Computed values

DFT (r2SCAN) run on NaBH3 (C2/c) finished: theoretical Eg^dir = 5.34 eV
hybrid DFT (HSE06) run on Ag2ZnSiO4 (I-4) finished: theoretical Eg^dir = 2.52 eV
hybrid DFT (HSE06) run on AlHF2 (Cc, no. 9) finished: theoretical Eg^dir = 6.91 eV
hybrid DFT (HSE06) run on TlLuS2 (R-3m) finished: theoretical Eg^dir = 3.25 eV
DFT (r2SCAN) run on CaCs2F4 (I4/mmm, no. 139) finished: theoretical Eg^dir = 7.16 eV
hybrid DFT (HSE06) run on NiInSbO6 (P312) finished: theoretical Eg^dir = 3.06 eV
hybrid DFT (HSE06) run on ThCeN3H (P3m1, no. 156) finished: theoretical Eg^dir = 2.39 eV
hybrid DFT (HSE06) run on ZnIn2S4 (P21/m) finished: theoretical Eg^dir = 2.49 eV; vs experiment: ZnIn2S4 (hexagonal, P63mc): optical gap 2.44 eV (powder, hydrothermal flower-like particles about 1 um across, approximate value, UV-vis diffuse reflectance)
hybrid DFT (HSE06) run on TlBiO8N2 (Pba2, no. 32) finished: theoretical Eg^dir = 2.45 eV
hybrid DFT (HSE06) run on PtTh2N2 (P-3m1) finished: theoretical Eg^dir = 1.15 eV
hybrid DFT (HSE06) run on ZnB2O4 (I-4, no. 82) finished: theoretical Eg^dir = 7.35 eV
HSE06+D3 run on WTeSe (P-3m1, no. 164) finished: theoretical Eg^dir = 1.91 eV, calculated density = 10.33 g/cc, E_hull (compound itself excluded from the hull) = 34 meV atom⁻¹
hybrid DFT (HSE06) run on Sc3Te4Cl (C2/m, no. 12) finished: theoretical Eg^dir = 0.82 eV
hybrid DFT (HSE06) run on Al2MgO4 spinel (Fd-3m, no. 227) finished: theoretical Eg^dir = 7.19 eV
hybrid DFT (HSE06) run on CuBa2O2I (Pmmn, no. 59) finished: theoretical Eg^dir = 3.57 eV
hybrid DFT (HSE06) run on Ruddlesden–Popper NiK2F4 finished: theoretical Eg^dir = 6.40 eV
DFT (r2SCAN) run on YSF (P-3m1) finished: theoretical Eg^dir = 3.56 eV
DFT (r2SCAN) run on ilmenite KSbO3 finished: theoretical Eg^dir = 3.80 eV
hybrid DFT (HSE06) run on UO2Cl2 (Pnma, no. 62) finished: theoretical Eg^dir = 3.43 eV
hybrid DFT (HSE06) run on TcO3F (Cmc21) finished: theoretical Eg^dir = 4.46 eV
hybrid DFT (HSE06) run on Na3BO3 (P21/c) finished: theoretical Eg^dir = 5.31 eV
HSE06+D3 run on BiSrLi (Pnma, no. 62) finished: theoretical Eg^dir = 0.93 eV, calculated density = 6.32 g/cc, E_hull (compound itself excluded from the hull) = -104 meV atom⁻¹
hybrid DFT (HSE06) run on Al3ScSiC4 (P3m1, no. 156) finished: theoretical Eg^dir = 2.73 eV
DFT (r2SCAN) run on Ru2TiSi (Fm-3m) finished: theoretical Eg^dir = 0.70 eV
hybrid DFT (HSE06) run on Nd3N2SeBr (Pnma) (remark: 4f levels left out) finished: theoretical Eg^dir = 1.85 eV
hybrid DFT (HSE06) run on Be2Ca3As2S2 (R-3m, no. 166) finished: theoretical Eg^dir = 2.79 eV
hybrid DFT (HSE06) run on Cs2CuSbCl6 (Fm-3m) finished: theoretical Eg^dir = 2.83 eV
hybrid DFT (HSE06) run on CeSr2O4 (Pbam, no. 55) finished: theoretical Eg^dir = 4.27 eV
hybrid DFT (HSE06) run on AlTlSi2P4 (P-42m, no. 111) finished: theoretical Eg^dir = 1.68 eV
hybrid DFT (HSE06) run on Cd3PrP3 (P63/mmc, no. 194) (remark: 4f levels left out) finished: theoretical Eg^dir = 1.45 eV
hybrid DFT (HSE06) run on HgAsO3 (P-31m, no. 162) finished: theoretical Eg^dir = 2.92 eV
hybrid DFT (HSE06) run on Zn3S2Cl2 (Cm) finished: theoretical Eg^dir = 3.62 eV